Calculated properties

1. TiHfN2O (space group I4mm), biaxially strained by +1.6% in the (110) plane: BLYP+U static dielectric constant 27.9
2. HgP2 (space group Pna21), +1.5% uniaxial strain along [001], other dimensions held: GGA-PBEsol (remark: doubtful) static dielectric constant 16.3
3. GaPOSeS2 (space group P1): GGA-PBEsol static dielectric constant 8.4
4. Ca2GeO4 (space group Fddd): GGA-PBEsol static dielectric constant 9.4
5. SnMgN2 (space group Cm): r²SCAN (remark: doubtful) static dielectric constant 10.1
6. CdBaOS (space group P6_3mc): GGA-PBEsol static dielectric constant 11.5
7. Hg2PdRb2Cl8 (space group C2/m): GGA-PBEsol static dielectric constant 9.3
8. Ga2BaS2Se2 (space group Cccm): GGA-PBEsol static dielectric constant 9.6
9. Cs2TeCl4Br2 (space group I4/mmm): r2SCAN+D3(BJ)-ATM static dielectric constant 6.9
10. AgCaAsS4 (space group I-4): GGA-PBEsol static dielectric constant 9.4
11. wolframite-type NbScO4 (space group P2/c), -2% strain applied along the [001] axis: r²SCAN static dielectric constant 23.9
12. MgZn3STeSe2 (space group Pmm2): r²SCAN static dielectric constant 9.1